{"formula": "process C₂HF₅(g) + e⁻ → C₂F₅(g) + H⁺(g) + 2e⁻", "case": "parent molecule: pentafluoroethane", "xc": "B2GP-PLYP-D3(BJ)//ωB97X-D3(BJ)", "remark": "this method's mean absolute error is over its lab check's limit", "minimum energy thermochemically required for the reaction at 0 K [eV]": 17.87}
{"formula": "process FeI₂(CO)₂(g) + e⁻ → FeI(CO)₂(g) + I⁺(g) + 2e⁻", "xc": "ωB97M-V//ωB97X-D3(BJ)", "remark": "not checked against measurements; includes a large, rough spin-orbit shift; a ground state's spin is unsure", "minimum energy thermochemically required for the reaction at 0 K [eV]": 12.35}
{"formula": "the gas-phase dissociative electron attachment e⁻ + SiF2(NH2)2 → SiF(NH2)2 + F⁻", "xc": "B2GP-PLYP-D3(BJ)//ωB97X-D3(BJ)", "remark": "not checked against measurements", "minimum energy thermochemically required for the reaction at 0 K [eV]": 3.66}
{"formula": "gas-phase dissociative electron attachment e⁻ + Si(NH2)(OMe)3 → Si(OMe)3⁻ + NH2", "xc": "PBE0-D3(BJ)//ωB97X-D3(BJ)", "remark": "not checked against measurements", "minimum energy thermochemically required for the reaction at 0 K [eV]": 3.43}
{"formula": "gas-phase dissociative ionization e⁻ + CH2OMe → CH3OCH + H⁺ + 2 e⁻", "case": "parent molecule: methoxymethyl radical", "xc": "ωB97M-V//ωB97X-D3(BJ)", "remark": "not checked against measurements", "minimum energy thermochemically required for the reaction at 0 K [eV]": 16.83}
{"formula": "gas-phase dissociative ionization e⁻ + SnMe3Et → SnMe2Et + CH3⁺ + 2 e⁻", "xc": "PBE0-D3(BJ)//ωB97X-D3(BJ)", "remark": "not checked against measurements", "minimum energy thermochemically required for the reaction at 0 K [eV]": 12.87}
{"formula": "reaction PtOBr₂(g) + e⁻ → PtOBr⁻(g) + Br(g)", "xc": "PBE0-D3(BJ)//ωB97X-D3(BJ)", "remark": "not checked against measurements; a ground state's spin is unsure", "minimum energy thermochemically required for the reaction at 0 K [eV]": -1.60}
{"formula": "process MoOS(g) + e⁻ → MoO(g) + S⁺(g) + 2e⁻", "xc": "PBE0-D3(BJ)//ωB97X-D3(BJ)", "remark": "not checked against measurements", "minimum energy thermochemically required for the reaction at 0 K [eV]": 15.08}
{"formula": "the gas-phase dissociative ionization e⁻ + Zr(vinyl)Cl3 → ZrCl3 + C2H3⁺ + 2 e⁻", "xc": "ωB97M-V//ωB97X-D3(BJ)", "remark": "not checked against measurements", "minimum energy thermochemically required for the reaction at 0 K [eV]": 11.84}
{"formula": "gas-phase dissociative ionization e⁻ + SnMeCl2 → SnCl2 + CH3⁺ + 2 e⁻", "xc": "PBE0-D3(BJ)//ωB97X-D3(BJ)", "remark": "not checked against measurements", "minimum energy thermochemically required for the reaction at 0 K [eV]": 10.98}
{"formula": "gas-phase dissociative ionization e⁻ + NiF(acac) → NiF⁺ + acac + 2 e⁻", "case": "acac: acetylacetonato", "xc": "PBE0-D3(BJ)//ωB97X-D3(BJ)", "remark": "not checked against measurements", "minimum energy thermochemically required for the reaction at 0 K [eV]": 13.46}
{"formula": "the gas-phase ion-pair formation e⁻ + SiCl3(NMe2) → SiCl2(NMe2)⁺ + Cl⁻ + e⁻", "xc": "PBE0-D3(BJ)//ωB97X-D3(BJ)", "remark": "not checked against measurements", "minimum energy thermochemically required for the reaction at 0 K [eV]": 7.82}
{"formula": "process VO₂(g) + e⁻ → VO(g) + O⁺(g) + 2e⁻", "xc": "CCSD(T)//ωB97X-D3(BJ)", "remark": "not checked against measurements; a large triples correction", "minimum energy thermochemically required for the reaction at 0 K [eV]": 19.23}
{"formula": "reaction PF₂Br(g) + e⁻ → PF₂⁻(g) + Br(g)", "xc": "B2GP-PLYP-D3(BJ)//ωB97X-D3(BJ)", "remark": "not checked against measurements", "minimum energy thermochemically required for the reaction at 0 K [eV]": 2.24}
{"formula": "loss of H⁻ from NbH₄ on gas-phase electron attachment to leave neutral NbH₃", "xc": "ωB97M-V//ωB97X-D3(BJ)", "remark": "not checked against measurements; a structure keeps a stray imaginary mode", "minimum energy thermochemically required for the reaction at 0 K [eV]": 1.97}
{"formula": "gas-phase dissociative electron attachment e⁻ + TaCl(OEt) → Ta(OEt)⁻ + Cl", "xc": "ωB97M-V//ωB97X-D3(BJ)", "remark": "not checked against measurements; a ground state's spin is unsure; spin-contaminated", "minimum energy thermochemically required for the reaction at 0 K [eV]": 5.14}
{"formula": "gas-phase dissociative ionization e⁻ + SiHMe → SiMe⁺ + H + 2 e⁻", "xc": "r2SCAN-D4//ωB97X-D3(BJ)", "remark": "not checked against measurements", "minimum energy thermochemically required for the reaction at 0 K [eV]": 10.25}
{"formula": "gas-phase dissociative ionization e⁻ + SiCl2(NMe2)2 → SiCl2(NMe2) + NMe2⁺ + 2 e⁻", "xc": "ωB97M-V//ωB97X-D3(BJ)", "remark": "not checked against measurements; a ground state's spin is unsure; the ion is taken intact, though it has a lower isomer", "minimum energy thermochemically required for the reaction at 0 K [eV]": 13.06}
{"formula": "gas-phase dissociative electron attachment e⁻ + Hf(NMe2)3(NEtMe) → Hf(NMe2)3 + NEtMe⁻", "xc": "B2GP-PLYP-D3(BJ)//ωB97X-D3(BJ)", "remark": "not checked against measurements", "minimum energy thermochemically required for the reaction at 0 K [eV]": 3.64}
{"formula": "gas-phase dissociative ionization e⁻ + Zr(tBu)Cl3 → Zr(tBu)Cl2⁺ + Cl + 2 e⁻", "xc": "ωB97M-V//ωB97X-D3(BJ)", "remark": "not checked against measurements", "minimum energy thermochemically required for the reaction at 0 K [eV]": 11.61}
{"formula": "loss of Cl⁻ from AlCl(NH₂)₂ on gas-phase electron attachment to leave neutral Al(NH₂)₂", "xc": "PBE0-D3(BJ)//ωB97X-D3(BJ)", "remark": "not checked against measurements", "minimum energy thermochemically required for the reaction at 0 K [eV]": 1.59}
{"formula": "gas-phase dissociative electron attachment e⁻ + SnH3(NEt2) → SnH2(NEt2) + H⁻", "xc": "r2SCAN-D4//ωB97X-D3(BJ)", "remark": "not checked against measurements", "minimum energy thermochemically required for the reaction at 0 K [eV]": 2.13}
{"formula": "process NiCl₂(OH₂)(g) + e⁻ → NiCl(OH₂)(g) + Cl⁺(g) + 2e⁻", "xc": "PBE0-D3(BJ)//ωB97X-D3(BJ)", "remark": "not checked against measurements; the double hybrid and the other functionals disagree", "minimum energy thermochemically required for the reaction at 0 K [eV]": 16.40}
{"formula": "gas-phase dissociative ionization e⁻ + Ga(O)Me → GaO⁺ + CH3 + 2 e⁻", "xc": "PBE0-D3(BJ)//ωB97X-D3(BJ)", "remark": "not checked against measurements", "minimum energy thermochemically required for the reaction at 0 K [eV]": 12.61}
{"formula": "formation of the Sr(OH)⁺/OH⁻ ion pair in electron collisions with free Sr(OH)₂ molecules", "xc": "ωB97M-V//ωB97X-D3(BJ)", "remark": "not checked against measurements", "minimum energy thermochemically required for the reaction at 0 K [eV]": 7.80}
{"formula": "gas-phase dissociative attachment (e + HCNH → CH + NH⁻)", "case": "parent molecule: iminomethyl radical", "xc": "PBE0-D3(BJ)//ωB97X-D3(BJ)", "remark": "not checked against measurements", "minimum energy thermochemically required for the reaction at 0 K [eV]": 6.89}
{"formula": "gas-phase dissociative electron attachment e⁻ + AlCl(NEt2) → AlCl + NEt2⁻", "xc": "r2SCAN-D4//ωB97X-D3(BJ)", "remark": "not checked against measurements", "minimum energy thermochemically required for the reaction at 0 K [eV]": 1.38}
{"formula": "gas-phase ion-pair dissociation e⁻ + CHF₂CF₂CH₂F → CHF₂CF₂CHF⁺ + H⁻ + e⁻", "case": "parent molecule: 1,1,2,2,3-pentafluoropropane", "xc": "ωB97M-V//ωB97X-D3(BJ)", "remark": "not checked against measurements", "minimum energy thermochemically required for the reaction at 0 K [eV]": 12.61}
{"formula": "gas-phase dissociative ionization e⁻ + Zr(vinyl)(OMe)3 → Zr(OMe)3 + C2H3⁺ + 2 e⁻", "xc": "PBE0-D3(BJ)//ωB97X-D3(BJ)", "remark": "not checked against measurements", "minimum energy thermochemically required for the reaction at 0 K [eV]": 12.02}
{"formula": "the gas-phase dissociative ionization e⁻ + NbCl5(PH3) → NbCl5 + PH3⁺ + 2 e⁻", "xc": "PBE0-D3(BJ)//ωB97X-D3(BJ)", "remark": "not checked against measurements", "minimum energy thermochemically required for the reaction at 0 K [eV]": 10.35}
{"formula": "reaction SiCl₂(AsH₃)(g) + e⁻ → SiCl₂(g) + AsH₃⁺(g) + 2e⁻", "xc": "r2SCAN-D4//ωB97X-D3(BJ)", "remark": "not checked against measurements", "minimum energy thermochemically required for the reaction at 0 K [eV]": 9.98}
{"formula": "gas-phase dissociative electron attachment e⁻ + Zr(NMe2)4 → Zr(NMe2)3 + NMe2⁻", "xc": "B2GP-PLYP-D3(BJ)//ωB97X-D3(BJ)", "remark": "not checked against measurements", "minimum energy thermochemically required for the reaction at 0 K [eV]": 3.41}